DFT results

Q: What does LAK on r²SCAN geometries give for Te-doped 3C-SiC (F-43m) with 6.25% of the C sites substituted (3.0×10²¹ cm⁻³) (neutral dopants on a regular lattice, r2SCAN cell of the dopant-free crystal, SOC off) (remark: not checked against measurements)?
A: The number of free electrons per dopant atom is 2.

Task: estimate the LAK on r²SCAN geometries result for 4H-SiC (P63mc) with P on 2.08% of the C sites (1.0×10²¹ cm⁻³) (periodic array of neutral dopants, site beside 4 Si (hexagonal), at the undoped r2SCAN lattice, site symmetry 3m, no spin-orbit coupling) (remark: not checked against measurements; another form is close in energy, and other methods may prefer it).
Answer: number of free electrons per dopant atom 1

Task: estimate the TASK on r²SCAN geometries result for GaAs (F-43m) with Si replacing 3.12% of the Ga atoms (6.9×10²⁰ cm⁻³) (neutral dopants on a regular lattice, r2SCAN cell of the dopant-free crystal, SOC off) (remark: not checked against measurements).
Answer: number of free electrons per dopant atom 1

Task: estimate the LAK on r²SCAN geometries result for InP (F-43m) with Se replacing 3.12% of the P atoms (6.1×10²⁰ cm⁻³) (neutral dopant repeated periodically, cell clamped at the dopant-free r2SCAN+rVV10 lattice, SO coupling ignored) (remark: not checked against measurements).
Answer: number of free electrons per dopant atom 1

Task: estimate the r2SCAN meta-GGA result for Bi-doped 3C-SiC (F-43m) with 3.7% of the Si sites substituted (1.8×10²¹ cm⁻³) (neutral dopants on a regular lattice, r2SCAN cell of the dopant-free crystal, SOC off) (remark: not checked against measurements).
Answer: number of free electrons per dopant atom 1

Q: What does LAK on r²SCAN geometries give for GaN (space group P63mc) doped with 2.7×10²¹ cm⁻³ Ge (6.25% of the Ga sublattice) (neutral dopants on a regular lattice, r2SCAN cell of the dopant-free crystal, SOC off) (remark: not checked against measurements)?
A: The number of free electrons per dopant atom is 1.

Q: What does TASK on r²SCAN geometries give for SnO2 (P42/mnm) heavily doped with Nb to 1.1×10²¹ cm⁻³ (4.17% substitution of Sn) (neutral dopants on a regular lattice, r2SCAN cell of the dopant-free crystal, SOC off) (remark: not checked against measurements; one dopant per cell can't show mixed charge states; dopant states pin the Fermi level, so the carrier count is an estimate)?
A: The number of free electrons per dopant atom is 0.08.

Q: What does TASK on r²SCAN+rVV10 geometries give for 2H-MoSe2 (P63/mmc) with Re on 12.5% of the Mo sites (2.0×10²¹ cm⁻³) (bulk layered crystal, periodic array of neutral dopants, at the undoped r2SCAN+rVV10 lattice, no spin-orbit coupling) (remark: not checked against measurements)?
A: The number of free electrons per dopant atom is 1.

Task: estimate the LAK on r²SCAN geometries result for Sb-doped 3C-SiC (F-43m) with 3.7% of the Si sites substituted (1.8×10²¹ cm⁻³) (neutral dopants on a regular lattice, r2SCAN cell of the dopant-free crystal, SOC off) (remark: not checked against measurements).
Answer: number of free electrons per dopant atom 1

Task: estimate the HSE06 on r²SCAN geometries result for 3C-SiC (F-43m) with P on 1.56% of the Si sites (7.6×10²⁰ cm⁻³) (periodic array of neutral dopants, at the undoped r2SCAN lattice, no spin-orbit coupling) (remark: not checked against measurements).
Answer: number of free electrons per dopant atom 1 and calculated host bandgap before doping 2.223 eV

Q: What does LAK on r²SCAN geometries give for ZnO (space group P63mc) doped with 1.2×10²¹ cm⁻³ Sb (2.78% of the Zn sublattice) (non-SOC calculation, ordered array of charge-neutral dopants, undoped r2SCAN cell parameters, dopant point group 3m) (remark: not checked against measurements; another form is close in energy, and other methods may prefer it; one dopant per cell can't show mixed charge states)?
A: The number of free electrons per dopant atom is 1.

Q: What does r2SCAN meta-GGA give for SiGe (F-43m) with Bi replacing 1.56% of the Si atoms (3.7×10²⁰ cm⁻³) (ordered alloy, neutral dopants in a periodic supercell, undoped r2SCAN lattice parameters, without SOC) (remark: not checked against measurements)?
A: The number of free electrons per dopant atom is 1.